Computed values

1. [In(C2H3N3)(OH)(H2O)4]²⁺(aq), octahedral, singlet, ligand bound by 1 ring N, protonated at ring N; ligand, in any protonation state: 1,2,4-triazole: B3LYP-D4/C-PCM with 12 explicit outer waters average In–N(ring) bond length 2.235 angstrom, mean In–O(hydroxo) distance 2.093 angstrom, average In–O_w bond distance 2.240 angstrom, no. of H-bonds donated to outer H₂O 9, hydrogen-bond number N_HB (donor: outer waters, acceptor: solute) 3
2. [In(CH3N5)(OH)2(H2O)3]⁺ cation in water, octahedral, singlet, ligand bound by 1 ring N, protonated at ring N; ligand, in any protonation state: 5-aminotetrazolate: B3LYP-D4/C-PCM with 12 explicit outer waters average In–N(ring) bond length 2.289 angstrom, mean In–O(hydroxo) distance 2.131 angstrom, average In–O_w bond distance 2.258 angstrom, no. of H-bonds donated to outer H₂O 10, hydrogen-bond number N_HB (donor: outer waters, acceptor: solute) 5
3. [In(C2H3N3)(H2O)5]3+ in water, octahedral, singlet, ligand bound by 1 ring N, protonated at ring N; ligand, in any protonation state: 1,2,3-triazole: B3LYP-D4/C-PCM with 12 explicit outer waters average In–N(ring) bond length 2.259 angstrom, average In–O_w bond distance 2.202 angstrom, no. of H-bonds donated to outer H₂O 11, hydrogen-bond number N_HB (donor: outer waters, acceptor: solute) 2
4. aqueous [In(C3H4N2)2(H2O)4]³⁺, octahedral, singlet, ligand bound by 2 ring N, protonated at ring N ×2; ligand, in any protonation state: imidazole: B3LYP-D4/C-PCM with 12 explicit outer waters average In–N(ring) bond length 2.196 angstrom, average In–O_w bond distance 2.228 angstrom, no. of H-bonds donated to outer H₂O 9, hydrogen-bond number N_HB (donor: outer waters, acceptor: solute) 0.00